1. an O vacancy near the interface of SiO2 on Si(001), 0.0 Å into the Si from interface 1, total charge 0, reaction: Si-Si + H2 → Si-H + H-Si: HISS (remark: one path at one site in one model; not checked against measurements) TS energy referenced to the separated reactants, neutral site and gas-phase H₂ 2.53 eV
2. vacant O site near the boundary between non-crystalline HfO₂ and non-crystalline In₂O₃, 0.3 Å into the amorphous In2O3 from interface 2, total charge 0, reaction: the O vacancy + H2 → 2 H on its cations: RPBE (remark: one path at one site in one model; an end point may not be fully relaxed; not checked against measurements) TS energy referenced to the separated reactants, neutral site and gas-phase H₂ 1.49 eV, EFS − E(site⁰) − E(H₂, gas) 1.00 eV
3. vacant O site near the boundary between non-crystalline HfO₂ and non-crystalline InGaZn₄O₇, 0.9 Å into the amorphous InGaZn4O7 from interface 2, total charge 0, reaction: the O vacancy + H2 → 2 H on its cations: r²SCAN+rVV10 (remark: one path at one site in one model; more than one step, with one saddle converged; not checked against measurements) TS energy referenced to the separated reactants, neutral site and gas-phase H₂ 0.91 eV
4. vacant O site near the boundary between non-crystalline SiO₂ and non-crystalline InGaZnO₄, 6.4 Å into the amorphous InGaZnO4 from interface 1, total charge 0, reaction: the O vacancy + H2 → 2 H on its cations: HISS (remark: one path at one site in one model; not checked against measurements) TS energy referenced to the separated reactants, neutral site and gas-phase H₂ 1.60 eV, EFS − E(site⁰) − E(H₂, gas) 0.05 eV